Simulation summary

compound & symmetry & system & functional & remark & result \\
\hline
monoclinic Ti$_4$GaGe$_7$ & C2, monoclinic & silicon substituting for germanium (Si$_{\mathrm{Ge}}$) (site 1 of 5), substituted fraction x = 1/28 & WC & - & DOS within ~0.4 eV of E$_F$ 0.294 states/eV per atom \\
Ta3NbC2N2 & P-6m2 & (11-20) surface, 7.4 Å film & HSE06 & - & work function φ 4.37 eV \\
BeCd4Te5 & Imm2 & (100) surface, 8.9 Å film & mBEEF & doubtful: it includes the strain energy of another functional's geometry & surface energy γ 0.20 J/m2 \\
monoclinic Zn$_4$SeS$_3$ & Cm, monoclinic & - & HSE06 & - & calculated energy band gap 3.12 eV \\
monoclinic La$_6$AuGa & C2/m, monoclinic & zinc substituting for gallium (Zn$_{\mathrm{Ga}}$), substituted fraction x = 1/4 & r2SCAN & doubtful: the cells may differ in a second way, such as a distortion that only some of them made, so their differences needn't come from the stated change & DOS within ~0.4 eV of E$_F$ 1.143 states/eV per atom \\
Hf$_3$Zn$_2$In & - & (101)-cut slab, thickness ≈ 12 Å, indexed as {301} in the underlying tetragonal cell, Al substituted for the outermost Zn & HSE06 & - & calculated energy band gap 0.00 eV \\
CsSnSb & C2/m & (010) surface, 8.9 Å film & HISS & - & calculated energy band gap 0.78 eV \\
tavorite LiFeSO4F & P-1 & neutral S vacancy, 32-atom cell & BEEF-vdW & doubtful: a reported test of magnetic order or of stability may not show what is said of it & net magnetic moment of the simulation cell (spin only) 0.001 μB; maximum site-projected spin moment 3.901 μB \\